First-principles data

crystal; symmetry; system; theory; result
hexagonal Cu2LaMg; P63/mmc, hexagonal; -; DFT (PBEsol); enthalpy of formation -0.13 eV/atom
triclinic Hg5Se7Zn2; P1, triclinic; sulfur replacing selenium (site 2 of 4), site fraction 1/14; r2SCAN meta-GGA; "a-axis length 6.040 Å; lattice parameter b 7.338 Å; c-axis length 9.500 Å; average distance from the impurity site to the 4 nearest atoms 2.525 Å; ΔV_atom/V_atom -0.938 %"